Mn3Co4Si [I4/mmm]; r²SCAN; bulk modulus 220 GPa
IrCuBe2 [Fm-3m]; r²SCAN; net magnetic moment 0.0 μB/atom
ordered FeGa0.5Al0.5 [Pmmm], (011) facet; r²SCAN; adsorption energy of whole H2O in r2SCAN -0.39 eV
IrP3O9 [P-1]; HSE06; calculated least direct gap 4.34 eV; density 3.81 g/cm³; energy above competing phases -68 meV/atom
IrGe32Si31 [P-43m], (100) facet; r²SCAN; surface energy 1.2 J/m2
Hf2Hg [I4/mmm]; r2SCAN+rVV10; share of the equilibrium shape on {001} 9 %
Mg28Cd2ZnGeO32 [I4/mmm]; r2SCANh; calculated band gap 3.2 eV
AlSiTe3 [P-31m]; derived from a search for surface states (r2SCAN); share of the crystal's semilocal gap that the face keeps 100 %
TiTa14W [Cmmm]; GGA-PBEsol; shear modulus 68 GPa; Young's modulus 185 GPa
tuite (Ca3(PO4)2), (0001) facet; r²SCAN; semilocal electron affinity -1.46 eV; semilocal ionisation energy 4.84 eV
tetragonal BaCN2; an estimate of Ce³⁺'s light (r2SCAN+U ΔSCF and a learned potential's force constants, scaled to measurement); estimated energy of Ce³⁺'s 5d-4f emission 2.37 eV
CaIrSi2 [Cmcm]; r²SCAN; net magnetic moment 0.0 μB/atom
MgAlCrO4 [Imma], neutral O vacancy; r²SCAN; change of the net moment by a vacancy 0.00 μB
β-ZnC2O4; HSE06; calculated least direct gap 5.19 eV
Cu2MgSiSe2S2 [Pmn2_1]; HSE06; volume 21 Å³/atom
MnP-type PdGe [Pnma], (011) facet; r²SCAN (remark: on (011), O next to Ge, H to Pd); barrier to splitting adsorbed H2O in r2SCAN 0.95 eV; barrier to splitting gaseous H2O in r2SCAN 0.68 eV; energy of H2O's fragments side by side in r2SCAN -0.08 eV; transition-state energy for splitting H2O in r2SCAN 0.684 eV
β-Nb2N; GGA-PBEsol; calculated band gap 0.0 eV; vs experiment: Nb2N (phase not stated): band gap = 0 eV (a metal, no gap)
Ge3TeSe2 [P3m1], (11-20) facet; band alignment in G0W0 (on r2SCAN's bands) (remark: a learned potential puts a cut that couldn't be used 0.06 J/m² lower); ionisation energy by G0W0 5.17 eV; electron affinity by G0W0 4.41 eV; barrier for holes from GaAs by G0W0 at the most stable face -0.57 eV; limiting barrier from GaAs by G0W0 -0.57 eV; barrier for electrons from GaAs by G0W0 at the most stable face -0.25 eV
TiNiAs [Pnma]; r²SCAN; formation energy -0.8 eV/atom
U3Ni3Bi4 [I-43d]; r²SCAN; volume 22 Å³/atom
AgVOF4 [P2_1/c]; an optimally tuned hybrid (PBE-based); tuned share of exact exchange at short range 45.1 %; spread of the Wannier function that it's tuned on 2.45 Å²
ZrSb2 [I4/mcm]; r²SCAN; mean energy of a set of vacancies 2.14 eV
La4ON2 [R-3m]; r2SCAN+rVV10 (remark: the magnetic order is undecided); largest atomic moment 0.10 μB; magnetisation 0.07 T; size of the spin polarisation at Fermi level 25 %
Hf3Pd12Zn [P4/mmm], interstitial nitrogen (N_i); r²SCAN; binding energy of one added N atom -1.15 eV; volume that one added N atom takes up 9.2 Å³; change of the cell's net moment with one N atom added 0.00 μB
Pd16AuSe31 [P1]; r²SCAN; shear modulus 28 GPa; Young's modulus 71 GPa
K2CdTe2 [Ibam], (120) facet; r2SCAN+rVV10; surface energy 0.3 J/m2
ZrCuZn5 [P4/mmm]; r²SCAN; volume 16 Å³/atom
ZrRh2Cd [Fm-3m], (331) facet; r²SCAN; work function 4.1 eV
NdRh3Sb2 [C2/m]; r²SCAN; bulk modulus 144 GPa
Sc2WO6 [P4_2/mnm], (211) facet; r²SCAN; surface energy 1.2 J/m2
Cu2BeSnSe4 [I-4], C on Se's site; the study of a defect (r2SCAN, against HSE06's band edges); defect's formation energy in mid-gap, under the growth that favours it 3.42 eV
CdAlAsSe [R3m]; r2SCAN+rVV10; formation energy -0.7 eV/atom